* HgF2 (Fm-3m): HSE06 calculated minimum vertical gap between the valence and conduction bands 2.90 eV, calculated band gap including spin-orbit coupling 2.47 eV
* Ag4S5Te (P1): HSE06 calculated minimum vertical gap between the valence and conduction bands 0.66 eV
* Zn2SeO5 (C2/c): HSE06 calculated minimum vertical gap between the valence and conduction bands 2.76 eV, calculated band gap including spin-orbit coupling 2.64 eV
* Ga2Nd4O9 (P2_1/c): HSE06 (remark: 4f levels left out) calculated minimum vertical gap between the valence and conduction bands 5.18 eV, calculated band gap including spin-orbit coupling 5.17 eV